Computed values

## B3PS2 (R3m)
a calculation of effective masses (r2SCAN on HSE06's structure, without spin-orbit coupling) results
maximum eigenvalue of the hole effective-mass tensor: 1.63 m_e
splitting between the top two valence bands at the VBM: 0.09 eV
minimum energy separation to the next conduction band for states near the CBM: 0.84 eV
smallest energy separation to the next band among states near the valence band maximum: 0.00 eV
splitting between the spin-up and spin-down conduction band minima: 0.00 eV
depth of the highest opposite-spin valence state below the valence band maximum: 0.00 eV

## CsHgScI₆ (R3)
r2SCAN+rVV10 results
maximum eigenvalue of the hole effective-mass tensor: 2.35 m_e
splitting between the top two valence bands at the VBM: 0.11 eV
minimum energy separation to the next conduction band for states near the CBM: 0.90 eV
smallest energy separation to the next band among states near the valence band maximum: 0.00 eV

## Mg₂InO₂(BO₃) (Pbam)
r2SCAN results
maximum eigenvalue of the hole effective-mass tensor: 5.20 m_e
splitting between the top two valence bands at the VBM: 0.12 eV
minimum energy separation to the next conduction band for states near the CBM: 1.00 eV
smallest energy separation to the next band among states near the valence band maximum: 0.00 eV
splitting between the spin-up and spin-down conduction band minima: 0.00 eV
depth of the highest opposite-spin valence state below the valence band maximum: 0.00 eV

## ordered Mg₀.₅Zn₀.₅O (I4₁/amd)
PBE results
remark: or more
maximum eigenvalue of the hole effective-mass tensor: 50 m_e